Simulation summary

With HSE06, we obtain for a F(N)-F(N) pair in wurtzite GaN [P63mc] (charge +1, spin 1/2, about C1 symmetry, nucleus: Ga with 3 N at 1.93 to 1.96 Å, 3.09 Å from the atom with the most spin) (remark: this charge is never the stable one; the isotropic part lacks core polarization) an isotropic hf interaction constant a of ⁶⁹Ga of 535 MHz and a b(⁶⁹Ga) (axial hf term, A∥ = a + 2b) of 29.1 MHz. Calculations on Li on Ga's site next to Zr on Ga's site in β-Ga2O3 [C2/m] (charge +1, spin 1, on the Ga site with 4 O at a mean 1.84 Å and the Ga site with 6 O at a mean 2.00 Å, about C1 symmetry, nucleus: Ga with 4 O at 1.81 to 1.89 Å, 3.54 Å from the atom with the most spin) with PBEsol on HSE06 geometries (remark: the isotropic part lacks core polarization) yield an isotropic hf interaction constant a of ⁶⁹Ga of -36.2 MHz and a b(⁶⁹Ga) (axial hf term, A∥ = a + 2b) of 0.72 MHz. Calculations on an As(Ga)-Ga(As) pair in ZB GaAs (charge +1, spin 1/2, about Cs symmetry, nucleus: Ga with 3 Ga at 2.39 to 2.49 Å and 1 As at 2.52 Å, part of the defect and with the most spin) with r²SCAN on HSE06 geometries (remark: probably depends on the cell's size; sensitive to the k-mesh; the isotropic part lacks core polarization; in a test radical the isotropic part was over 25% off the all-electron value) yield an isotropic hf interaction constant a of ⁶⁹Ga of -110 MHz and a b(⁶⁹Ga) (axial hf term, A∥ = a + 2b) of 74.0 MHz. Calculations on a Ga(P) center in zincblende GaP [F-43m] (charge -1, spin 1/2, about Cs symmetry, nucleus: Ga with 4 P at 2.36 Å, 6.01 Å from the atom with the most spin, mean of 2 alike) with PBEsol on HSE06 geometries (remark: the isotropic part lacks core polarization) yield an isotropic hf interaction constant a of ⁶⁹Ga of 47.2 MHz and a b(⁶⁹Ga) (axial hf term, A∥ = a + 2b) of 5.53 MHz. With DD-PBE0 on HSE06 geometries, we obtain for a Ga(Al)-Ga(Al) pair in corundum (Al2O3) (charge +1, spin 1/2, about C1 symmetry, nucleus: Ga with 5 O at 1.84 to 2.04 Å, part of the defect, 2.39 Å from the atom with the most spin) (remark: the isotropic part lacks core polarization) an isotropic hf interaction constant a of ⁶⁹Ga of -61.1 MHz and a b(⁶⁹Ga) (axial hf term, A∥ = a + 2b) of 1.81 MHz.